- Ga3InN3As (Cm): MACE-MPA-0 (machine-learned potential) lowest q = 0 optical phonon frequency ν_opt (minus sign if imaginary) 83.75 cm⁻¹
- Sn2CuLa8 (P-1): r²SCAN lowest q = 0 optical phonon frequency ν_opt (minus sign if imaginary) 20.71 cm⁻¹
- PtMo2Ti3 (P4/mmm): PET-OMat-S (machine-learned potential) lowest q = 0 optical phonon frequency ν_opt (minus sign if imaginary) 59.76 cm⁻¹
- Mn4GaAl5 (C2/m): MACE-MPA-0 (machine-learned potential) lowest q = 0 optical phonon frequency ν_opt (minus sign if imaginary) 103.5 cm⁻¹
- Sn3InLa3 (C2/m): PET-OMat-S (machine-learned potential) lowest q = 0 optical phonon frequency ν_opt (minus sign if imaginary) 31.71 cm⁻¹
- RuMoGe (P-6m2): GGA-PBEsol lowest q = 0 optical phonon frequency ν_opt (minus sign if imaginary) 99.45 cm⁻¹
- BiCa4Te2I (I4/mmm): GGA-PBEsol lowest q = 0 optical phonon frequency ν_opt (minus sign if imaginary) 47.32 cm⁻¹
- Zn6InGa8 (R-3): GGA-PBEsol lowest q = 0 optical phonon frequency ν_opt (minus sign if imaginary) 35.50 cm⁻¹